Calculated properties

When AlB2-type YB<sub>2</sub> [P6/mmm] is calculated with DFT (r2SCAN), the mean formation energy of a set of vacancies is 2.49 eV. We ran PBEsol+DMFT at 600 K, paramagnetic on Pm<sub>3</sub>Nb<sub>2</sub>N<sub>6</sub> [I4/mmm] (remark: 4f moments left out; 4f levels left out) and found that its mass enhancement m*/m from DFT+DMFT is 1.03, its DMFT electronic specific heat coefficient per formula unit is 3.4 mJ/(mol K²), its equal-time local moment from DMFT is 1.525 μ_B, its long-time local moment from DMFT is 0.06 μ_B and its DMFT gap in the paramagnetic phase is 0.0 eV. When Cu<sub>7</sub>S<sub>4</sub> [Pnma] is calculated with r²SCAN+rVV10, the bulk elastic modulus is 94 GPa. When Cu<sub>2</sub>HgSiSe<sub>2</sub>S<sub>2</sub> [C2] is calculated with r²SCAN+rVV10, the O<sub>2</sub> mass uptake (step 1) is 1.1 %.